First-principles data

Compound	Space group	Case	Theory	Remark	Result
FeB-type HfSi (1 0 0)	-	thickness t = 10.2 Å	r²SCAN	-	density of states within about 0.2 eV of the Fermi level 0.482 states/eV per atom
ordered Hf₀.₅Zr₀.₅N (112̄0)	P6̄m2	thickness t = 7.8 Å	GGA-PBE	-	density of states within about 0.2 eV of the Fermi level 0.526 states/eV per atom
RuCo2	-	(100) film, about 9 Å thick ({10-12} on the underlying hexagonal axes), with Ir for the outermost Co	r²SCAN	-	density of states within about 0.2 eV of the Fermi level 1.053 states/eV per atom; spin polarisation near the Fermi level -13.04 %; largest spin moment on one atom 1.852 μB
MnZnSe₂ (101̄0)	P3̄m1	thickness t = 6.5 Å	DFT-LDA	-	density of states within about 0.2 eV of the Fermi level 0.229 states/eV per atom; spin polarisation near the Fermi level -30.48 %; largest spin moment on one atom 4.521 μB
HfVSe4	P2/m	sheet, 2 layers	PBE+D3(BJ)	-	density of states within about 0.2 eV of the Fermi level 0.442 states/eV per atom; spin polarisation near the Fermi level 76.09 %; largest spin moment on one atom 1.187 μB
CuAl2-type CrSb₂ (1 0 1)	I4/mcm	thickness t = 10.8 Å	r²SCAN	-	density of states within about 0.2 eV of the Fermi level 0.563 states/eV per atom; spin polarisation near the Fermi level 5.91 %; largest spin moment on one atom 3.405 μB
Nb₂Mn (0001)	P3̄m1	thickness t = 5.7 Å	DFT-LDA	doubtful	density of states within about 0.2 eV of the Fermi level 1.126 states/eV per atom
Co	-	slab cut parallel to the (0001) plane, thickness: approx. 10 Å	GGA-PBE	-	density of states within about 0.2 eV of the Fermi level 0.974 states/eV per atom; spin polarisation near the Fermi level -67.61 %; largest spin moment on one atom 1.755 μB
Fe₂CoNi (1 1 0)	P4/mmm	thickness t = 8.2 Å	GGA-PBE	-	density of states within about 0.2 eV of the Fermi level 0.808 states/eV per atom; spin polarisation near the Fermi level -63.40 %; largest spin moment on one atom 2.924 μB
Fe₃Co (0 1 0)	Cmmm	thickness t = 8.1 Å	GGA-PBE	-	density of states within about 0.2 eV of the Fermi level 0.888 states/eV per atom; spin polarisation near the Fermi level -52.42 %; largest spin moment on one atom 2.744 μB
AuBi₂	-	slab cut parallel to the (111) plane, about 8 Å thick, with antimony in place of the outermost bismuth	GGA-PBEsol	-	density of states within about 0.2 eV of the Fermi level 0.582 states/eV per atom
Li₂AgSn₂ (0 0 1)	I4₁/amd	thickness t = 5.0 Å	GGA-PBEsol	-	density of states within about 0.2 eV of the Fermi level 0.643 states/eV per atom
BiPd (112̄0)	P6₃/mmc	thickness t = 4.3 Å	GGA-PBE	-	density of states within about 0.2 eV of the Fermi level 0.623 states/eV per atom
ordered Hf₀.₅Zr₀.₅H₂ (0 1 0)	C2/m	thickness t = 7.0 Å	r²SCAN	-	density of states within about 0.2 eV of the Fermi level 0.328 states/eV per atom
ordered Hf₀.₅Zr₀.₅Si	Pmc2₁	-	GGA-PBE	-	density of states within about 0.2 eV of the Fermi level 0.253 states/eV per atom
PdNiGe	P4/nmm	(001) surface, 6.2 Å film	r²SCAN	doubtful	density of states within about 0.2 eV of the Fermi level 0.066 states/eV per atom